Simulation summary

[revPBE] alpha-GeTe: C33 = 24.9 GPa, C44 = 19.4 GPa, C66 = 30.7 GPa
[revTPSS] zincblende AlSb: C33 = 80.9 GPa, C44 = 37.9 GPa, C66 = 37.9 GPa [observed: C44 = 41.55 GPa (sphalerite, 300 K, ultrasonic wave propagation)]
[LAK] rocksalt LiBr: C33 = 43.4 GPa, C44 = 21.6 GPa, C66 = 21.6 GPa [observed: C44 = 19.1 GPa (rock salt, single crystal)]